Simulation summary

PET-OMat-S (machine-learned potential) run on La2TaNb3Au4 in C222, no. 21, using the La2TaNb3Ir4 cell parameters finished: lowest optical phonon at the zone centre (negative if imaginary) = -72.90 cm⁻¹
PBEsol run on FrFeF6 in R-3, no. 148, using the FrOsF6 cell parameters finished: lowest optical phonon at the zone centre (negative if imaginary) = 30.12 cm⁻¹
r²SCAN run on CuNbO3 in C2/m, no. 12, -1.5% (100) biaxial strain finished: lowest optical phonon at the zone centre (negative if imaginary) = 38.14 cm⁻¹
PBEsol run on Ti2NbV2Fe in C2/m, no. 12, -1.5% (100) biaxial strain finished: lowest optical phonon at the zone centre (negative if imaginary) = 127.8 cm⁻¹
PBEsol run on Mg2HgO3 in P4/nmm, no. 129 finished: lowest optical phonon at the zone centre (negative if imaginary) = 28.62 cm⁻¹
PBEsol run on ZnCdSn2O6 in R3, no. 146 finished: lowest optical phonon at the zone centre (negative if imaginary) = 97.50 cm⁻¹
HSE06 run on Na2CaHfTe4 in P2/m, no. 10 finished: lowest optical phonon at the zone centre (negative if imaginary) = 47.32 cm⁻¹
PBEsol run on Rb6OTe2 in Fm-3m, no. 225 finished: lowest optical phonon at the zone centre (negative if imaginary) = 26.84 cm⁻¹, mean electronic relative permittivity = 4.416, long-wavelength refractive index (mean over directions) = 2.102, birefringence (extraordinary less ordinary index) = 0.000
PBEsol run on Sc4C2SbAs in P-6m2, no. 187 finished: lowest optical phonon at the zone centre (negative if imaginary) = 68.46 cm⁻¹
SOGGA run on PbSe2 in I4/mcm, no. 140, at p = 1 GPa finished: lowest optical phonon at the zone centre (negative if imaginary) = -52.64 cm⁻¹
HISS run on Al4AsSe3 in I4/mmm, no. 139 finished: lowest optical phonon at the zone centre (negative if imaginary) = 90.77 cm⁻¹
vdW-DF3-opt2 run on wurtzite CdO in P63mc, no. 186, ε_biax = +4.5% in the (10-10) plane, all other strains zero finished: lowest optical phonon at the zone centre (negative if imaginary) = 58.72 cm⁻¹